DFT results

Within DFT-r2SCAN, the (C_O–C_O) defect complex in monoclinic zirconia (charge 0, at a 4-fold site of O and a 3-fold site of O, C1 symmetry, atom: one of the defect's two C, with 1 C, 4 Zr and 1 O as neighbours) is found to have an on-site IFC along the stiffest principal axis (rest of the lattice fixed) of 42.6 eV/Å², a middle eigenvalue of the on-site force-constant matrix with all other atoms held fixed of 23.6 eV/Å² and a self-force constant along the softest principal axis with the rest of the lattice frozen of 9.59 eV/Å².
The (Sr_Hf–N_O) defect complex in ordered Hf0.5Zr0.5O2 in Pc, No. 7 (polar orthorhombic phase, Hf and Zr in alternate (001) planes, charge 0, at a 3-fold site of O, C1 symmetry, atom: the defect's N, with 1 O, 1 Hf, 1 Zr and 1 Sr as neighbours) was studied in DFT-r2SCAN, where its on-site IFC along the stiffest principal axis (rest of the lattice fixed) equals 30.7 eV/Å², its middle eigenvalue of the on-site force-constant matrix with all other atoms held fixed equals 18.9 eV/Å² and its self-force constant along the softest principal axis with the rest of the lattice frozen equals 6.04 eV/Å².